First-principles data

Task: estimate the optB88-vdW result for SnSi3 (P2/m) (remark: doubtful: the gap is so narrow that the bands may be crossed or inverted).
Answer: calculated bandgap 0.12 eV